InGaZnO$_4$ in a low-density amorphous state at 4.75 g/cm³, O atom (neighbours Ga at 1.84 Å (which has 3 O), Ga at 1.85 Å (4 O), Ga at 1.95 Å (4 O); 2.67 Å from the defect) at an O vacancy (charge +1; the missing O was bonded to 2 In and 1 Ga; nearest metals In at 1.6 Å, Ga at 1.9 Å, Zn at 2.5 Å, In at 2.8 Å and Ga at 3.0 Å); DFT (r2SCAN) (remark: not checked against measurements; a learned potential made the glass; this form is never the stable one in HSE06); ¹⁷O a$_{iso}$ -27.8 MHz; principal value of A(¹⁷O) with the smallest magnitude -17.1 MHz; principal ¹⁷O hyperfine coupling constant of intermediate magnitude -17.5 MHz; largest-magnitude principal value of the ¹⁷O hyperfine tensor -48.8 MHz